| compound | symmetry | system | functional | remark | result |
|---|---|---|---|---|---|
| Mg2SnGeN4 | Pmn21, orthorhombic | (010) slab, Mg2N2-terminated, with SnGeN beneath | r²SCAN | - | ESS − EV (filled surface states) 0.16 eV; tensile surface stress τ averaged over in-plane directions -0.3 N/m |
| ThCoGa | P-62m, hexagonal | (10-10) slab, Th-terminated, with Co beneath | r²SCAN | - | surface relaxation Δz of the outer Th atoms (relative to the slab center, outward positive) -0.23 Å |
| CaMg2Bi2 | P-3m1, trigonal | Li_Ca center, in the growth that favours it most | r²SCAN+rVV10 with HSE06 band edges | - | formation energy in the 0 charge state with the Fermi level at the valence band maximum 0.43 eV; formation energy in the -1 charge state with the Fermi level at the valence band maximum 0.45 eV |
| zinc-blende GaSb | F-43m | Ga on Sb's site next to Ga on Sb's site | HSE | at or just beyond a band edge in HSE06 | ε(3−/4−) − Ev 0.85 eV; Ec − ε(3−/4−) -0.09 eV |
| La11Y5O24 | C2 | (110) surface, ending in LaO2 over La3O4, from the bulk band edges | HSE | - | electron affinity 0.19 eV |
| KLi4NbO5 | P-1, triclinic | V_Li center, site 2i at 0.16 -0.0 0.38, in the growth that favours it most | r²SCAN with HSE06 band edges | further charges may be stable | formation energy in the +1 charge state with the Fermi level at the valence band maximum 1.57 eV; formation energy in the 0 charge state with the Fermi level at the valence band maximum 1.28 eV; formation energy in the -1 charge state with the Fermi level at the valence band maximum 2.84 eV |
| ZrCuSiAs-type LaMnAsO | - | (102) slab, MnO-terminated, with As beneath | r²SCAN | - | ESS − EV (filled surface states) 0.22 eV; tensile surface stress τ averaged over in-plane directions 1.1 N/m |
| CuAlTeS | Cc | (11-1) surface, ending in Te over Al, Te and Al, from the bulk band edges | r²SCAN | - | ionization energy 5.31 eV |